Simulation summary

With PBE, we obtain for Pb2ZrSnO6 (space group R3m) (+1.6% biaxial strain in the (0001) plane, other dimensions held) a reciprocal of the direction-averaged inverse hole effective mass of 0.950 m₀. With LDA, we obtain for corundum-type In2O3 (space group R-3c) (+3% shear strain between [1-100] and [0001]) (remark: doubtful) a reciprocal of the direction-averaged inverse hole effective mass of 1.583 m₀. With PBEsol, we obtain for Li2TaNbO6 (space group R3) (+1.6% uniaxial strain along [0001], other dimensions held) a reciprocal of the direction-averaged inverse hole effective mass of 1.792 m₀. With LDA, we obtain for rhombohedral Sc3AlO6 (scandium aluminum oxide) (space group R3, No. 146) (remark: doubtful) a reciprocal of the direction-averaged inverse hole effective mass of 1.330 m₀. Calculations on monoclinic Zn3P2O8 (space group C2/c, No. 15) (uniaxial strain ∥ [010]: +2.4%) with PBE (remark: doubtful) yield a reciprocal of the direction-averaged inverse hole effective mass of 3.468 m₀. Calculations on GeSi2O6 (space group C2) (+1.5% biaxial strain in the (100) plane, other dimensions held) with LDA (remark: doubtful) yield a reciprocal of the direction-averaged inverse hole effective mass of 3.687 m₀. With PBE, we obtain for monoclinic HfSnPt2S8 (hafnium tin platinum sulfide) (space group C2/m, No. 12) (remark: doubtful) a reciprocal of the direction-averaged inverse hole effective mass of 0.926 m₀. Calculations on Sr2MgWO6 (space group I4/m) with r²SCAN (remark: doubtful) yield a reciprocal of the direction-averaged inverse hole effective mass of 1.869 m₀. With PBE, we obtain for monoclinic KCu7O4 (potassium copper oxide) (space group C2/m, No. 12) (remark: doubtful) a reciprocal of the direction-averaged inverse hole effective mass of 1.067 m₀. Calculations on tetragonal LiLaTi2O6 (lithium lanthanum titanium oxide) (space group I-42m, No. 121) (at p = 3 GPa) with r²SCAN (remark: doubtful) yield a reciprocal of the direction-averaged inverse hole effective mass of 2.341 m₀. Calculations on orthorhombic Sb3N5 (space group Cmcm, No. 63) with PBEsol (remark: doubtful) yield a reciprocal of the direction-averaged inverse hole effective mass of 1.112 m₀. With mBJ, we obtain for tetragonal Pb2SnTiO6 (lead tin titanium oxide) (space group P4/mmm, No. 123) (remark: doubtful) a reciprocal of the direction-averaged inverse hole effective mass of 0.595 m₀. Calculations on tetragonal Ca2HfZrO6 (calcium hafnium zirconium oxide) (space group P4/mmm, No. 123) with SCAN (remark: doubtful) yield a reciprocal of the direction-averaged inverse hole effective mass of 1.295 m₀. With PBE, we obtain for monoclinic Rb2N2O3Se2S (space group Pm, No. 6) (biaxially strained by +1.6% in the (001) plane) (remark: doubtful) a reciprocal of the direction-averaged inverse hole effective mass of 3.437 m₀. With r²SCAN, we obtain for monoclinic SnZnGe2N4 (space group Cm, No. 8) a reciprocal of the direction-averaged inverse hole effective mass of 0.836 m₀. Calculations on Rb2Ag2SiGeO6 (space group C2) with PBEsol yield a reciprocal of the direction-averaged inverse hole effective mass of 1.121 m₀.